compound & space group & theory & remark & net magnetic moment [μB/atom] \\
\hline
rhombohedral BaHgO$_2$ & R$\bar{3}$m, no. 166 & PBE & - & 0.0 \\
SiO2 & Ima2 & r2SCAN & - & 0.0 \\
monoclinic Sr$_3$P$_2$S$_8$ & Cm, no. 8 & r2SCAN+rVV10 & - & 0.0 \\
CsFe2O3(OH) & Ama2 & PBE & - & 0.0 \\
ZnSc$_2$S$_4$ thiospinel & - & r2SCAN & - & 0.0 \\
hexagonal ScMn$_6$GaSn$_5$ & P6mm, no. 183 & r2SCAN & - & 1.6 \\
triclinic K$_6$U$_2$Mo$_4$O$_{21}$ & P$\bar{1}$, no. 2 & r2SCAN+rVV10 & - & 0.0 \\
Sr2BC2N2(CN) & Cm & r2SCAN & - & 0.0 \\
U2Mo & P6/mmm & r2SCAN & - & 0.0 \\
tetragonal SrLaFeO$_4$ & I4mm, no. 107 & r2SCAN+U+rVV10 & - & 0.0 \\
tetragonal LuY$_2$Ge$_2$ & P4/mbm, no. 127 & r2SCAN & the magnetic order is undecided & 0.1 \\
tetragonal Tl$_2$Ba$_3$O$_5$Br$_2$ & I4/mmm, no. 139 & HSE06 & - & 0.0 \\